* HfNb3CN3 (Amm2, No. 38): DFT-HSE06 theoretical Eg 0.0 eV